MS1 predicts that a neutral Au vacancy (8-fold site) in MgAu6 in P4/mmm (28-atom cell) has a density of states within about 0.4 eV of the Fermi level of 0.269 states/eV per atom.

DFT-r2SCAN gives Zr4TaN4 in I4/m a lattice constant a of 7.086 Å and a lattice constant c of 4.638 Å.